Simulation summary

| Crystal | Space group | System | Theory | Remark | Result |
|---|---|---|---|---|---|
| intermetallic ZnLaSn | I4/mmm | on the lattice of MgLaSn | PBEsol | doubtful: the average over energy may be far from the value at the Fermi level itself, and can even change the other way | density of states within about 0.2 eV of the Fermi energy 0.453 states/eV per atom |
| strontium lanthanum silver germanide SrLaAg2Ge2 | P-3m1 | - | LDA | doubtful: it includes the strain energy of another functional's geometry | formation energy -0.6 eV/atom |
| yttrium molybdenum nitride YMoN3 | Ama2 | -0.75% biaxial strain in the (010) plane | r2SCAN | - | ε_s 23 |
| Ti2Ge3C5 | P3m1 | - | r2SCAN | without LO-TO splitting | ω_max(Γ) 759 1/cm |
| SICl | P1 | on the lattice of SeICl | DD-RSH-CAM | - | computed minimum direct energy gap 3.261 eV |
| molybdenum tungsten oxide Mo3WO12 | Cm | -2.4% biaxial strain in the (001) plane | HSE06 | - | computed minimum direct energy gap 1.857 eV |
| Be2SSe | I-42d | at 10 GPa | PET-OMat-S (machine-learned potential) | - | cell volume per atom 14 Å^3/atom |
| molybdenum zirconium nitride MoZr2N | C2/m | - | N12 | - | density of states within about 0.4 eV of the Fermi energy 0.723 states/eV per atom |
| Si4Ge3Sn | Pm | - | r²SCAN+SOC | - | cell volume per atom 23 Å^3/atom |
| Na3Sc2AlSb3H3 | R3 | - | r²SCAN+SOC | - | computed VBM–CBM gap 0.8 eV |
| intermetallic TiWCoCu | Pmmm | +1% uniaxial strain along [001] | MACE-MPA-0 (machine-learned potential) | - | frequency of the lowest Γ-point optical mode (negative values denote imaginary frequencies) 84.37 1/cm |
| intermetallic Ti2HfBi | P4/mmm | - | PET-OMat-S (machine-learned potential) | - | C44 60.26 GPa; ν (Hill average) 0.307 |
| SrCu2SiS4 | I-42m | +1.2% biaxial strain in the (001) plane | r²SCAN+D3(BJ)-ATM | - | ε_s 10 |
| Ba2Lu2O5 | Ima2 | - | B3LYP+SOC | - | cell volume per atom 18 Å^3/atom |
| cesium yttrium mercury bromide CsYHgBr6 | P312 | at 1 GPa | evGW@r²SCAN | - | computed VBM–CBM gap 4.7 eV |
| ZrAlSe | P4/nmm | - | HISS | - | frequency of the lowest Γ-point optical mode (negative values denote imaginary frequencies) 107.2 1/cm |